| Formula | Case | Method | Remark | E_seg relative to a substitutional site in bulk W (negative if bound) [eV] |
|---|---|---|---|---|
| Ta at the bcc W Σ5 (210)[001] symmetric tilt GB | substituting on the most compressed W site, one solute atom per 0.90 nm² | r2SCAN | this method missed its lab check | 0.31 |